Simulation summary

Formula & Symmetry & Functional & Enthalpy of formation [eV/atom] & experiment \\
\hline
trigonal C4 Hf1 Si1 Ti2 & P3m1, #156 & DFT (r2SCAN) & -0.3 & - \\
orthorhombic tantalum boride (TaB2) & Pmmn, #59 & r²SCAN+SOC & -0.3 & TaB2 (P6/mmm): formation enthalpy -51.7 kcal/mol (298 K) \\
rhombohedral cadmium yttrium lead oxide (CdY2PbO6) & R3, #146 & r²SCAN+rVV10 & -2.5 & - \\
tetragonal La-Ca-Mg compound LaCa4Mg & P4/mmm, #123 & DFT (r2SCAN) & 0.0 & - \\